TiTaO4 [I-4m2], (103) surface
functional: PBEsol
specific surface energy: 1.0 J m-2